DFT results

We ran RPA@r²SCAN on SiTi3 [Pm-3n] and found that its ΔH_f is -0.37 eV per atom. We ran r2SCAN on V_Zr^0 in Li2MnSe4Zr [P2/m] (supercell of 32 atoms) (remark: not the ground state) and found that its mean outward NN displacement Δr around the defect is 0.109 Å and its displacement d_max of the most displaced host atom is 0.273 Å. When a (100) film of InMgPt (roughly 14 Å in thickness, outermost In sites occupied by Ga) is calculated with HSE06, the calculated electronic band gap is 0.00 eV. When GdCu2Ge2 [I4/mmm] is calculated with PBEsol, the cell volume per atom is 16.5 Å^3/atom. When V_Mg^0 (next to 1 In, 7 Mg and 5 Zn) in InMg3Zn [C2/m] (supercell of 30 atoms) is calculated with HSE06, the average DOS within approximately ±0.4 eV of the Fermi level is 0.327 states/eV per atom. When Ru substituting for Al in beta-Al2TiO5 [Cmcm] (1 in 12) is calculated with r2SCAN (remark: doubtful: the cell isn't fully relaxed), the M_tot per cell is 1 μ_B and the largest local magnetic moment (spin contribution) is 0.669 μ_B. When 1T-HfSe2 [P-3m1] is calculated with rev-vdW-DF2, the hole eff. mass (directional harmonic avg.) is 0.280 mₑ. When L12 Pd3Y is calculated with r²SCAN+D3(BJ)-ATM, the average DOS within approximately ±0.4 eV of the Fermi level is 0.529 states/eV per atom. We ran HSE06 on a (11-20)-oriented Co3Zn surface [R-3m] (film thickness 7.5 Å) and found that its magnetic moment is 1.43 μ_B/atom. When Ge2Pd3SiTi3 [P-62m] is calculated with PBEsol, the K_0 is 173 GPa. We ran PBEsol on Sr_i^0 in CuGeSr [P63/mmc] (24-atom simulation cell, with respect to the elemental phases) (remark: doubtful) and found that its E_form is 2.64 eV. When HfIn5Zn2Zr3 [Pm] is calculated with rVV10, the average DOS within approximately ±0.4 eV of the Fermi level is 0.471 states/eV per atom. We ran r2SCAN on Ge3Si5Zr4 [Cm] and found that its mean interatomic distance between silicon and its 8 nearest neighbouring atoms is 2.743 Å and its mean interatomic distance between germanium and its 8 nearest neighbouring atoms is 2.750 Å. We ran HSE06 on V_Sc^0 in B2Ir5Sc2Si [P4/mbm] (40-atom simulation cell, with respect to the elemental phases) (remark: doubtful: it includes the strain energy of another functional's geometry) and found that its E_form is 4.32 eV. When As_Se in PtSe2TaTe2 [P-3m1] (1 out of 8) is calculated with rVV10, the average DOS within approximately ±0.4 eV of the Fermi level is 0.427 states/eV per atom. When Mn substituting for Ta in TaNb2Al [P4/mmm] (1 in 8) is calculated with r²SCAN+rVV10, the substitution energy E_sub is 1.16 eV. We ran HSE06 on bismuth on the aluminum site in 211 MAX phase Nb₂AlC (1-in-8 replacement) and found that its average DOS within approximately ±0.4 eV of the Fermi level is 0.308 states/eV per atom. We ran r2SCAN on Heusler MnNi2Sb and found that its average DOS within approximately ±0.4 eV of the Fermi level is 0.477 states/eV per atom, its spin polarization near the Fermi level is -12.86 % and its largest local magnetic moment (spin contribution) is 3.850 μ_B. We ran LDA on a sheet of MnS2 [P-3m1] (3 layers thick) and found that its work function φ is 5.91 eV. When a sheet of In3GaSe3S is calculated with TM, the conduction band minimum below the vacuum level is 4.29 eV. We ran LDA on the (100) surface of PbClI [P4/nmm] (14.2 Å film) (remark: doubtful: it includes the strain energy of another functional's geometry) and found that its surface energy is 0.38 J m-2. When As2Pd4Sb2Zr3 [I-42m] is calculated with r2SCAN, the CBM effective mass is 0.29 mₑ. We ran HSE06 on a (010) film of AsGa2P (t_film ≈ 14 Å, surface ∥ parent {11-20}_hex, Sb replacing the outermost As) and found that its conduction band minimum below the vacuum level is 4.01 eV. When V_Cu^0 (site 4 of 4) in Cu8Mg3Y [Cm] (supercell of 36 atoms) is calculated with PBEsol, the average DOS within approximately ±0.4 eV of the Fermi level is 0.458 states/eV per atom. We ran HSE06 on B4Ti3 [Immm] and found that its average DOS within approximately ±0.4 eV of the Fermi level is 0.247 states/eV per atom. When Rh8PbGe5Si2 [P1] (close pair) is calculated with r2SCAN (remark: doubtful: the reference from which the result counts may be unsound), the E_int of the pair (< 0 for attraction) is -0.102 eV. We ran MACE-MPA-0 (machine-learned potential) on Fe5Rh [C2/m] and found that its cell volume per atom is 12.5 Å^3/atom. When a sheet of Pt3S4SeTe [R3] (2 layers thick) is calculated with HSE06+D3, the cleavage energy E_cl is 0.45 J m-2. We ran r2SCAN on AsN5TaZr5 [P1] (distant pair) and found that its average DOS within approximately ±0.4 eV of the Fermi level is 0.348 states/eV per atom. We ran r2SCAN on B_i^0 in Au5GeIn [P4/mmm] (28-atom simulation cell, with respect to the elemental phases) and found that its E_form is 1.57 eV. We ran HSE06 on Mo_N^0 in C2Mo3N2Zr [C2/m] (32-atom simulation cell, with respect to the elemental phases) (remark: doubtful: it includes the strain energy of another functional's geometry) and found that its E_form is 7.50 eV. When a (100)-oriented H2PdZr2 surface [I4/mmm] (film thickness 6.3 Å) is calculated with r2SCAN, the work function φ is 3.95 eV.